rigid-ion Morse (force field) gives trigonal Ca2MgO3 (space group P-3m1) (remark: without LO-TO splitting) a highest optical phonon frequency at Γ of 626 cm⁻¹.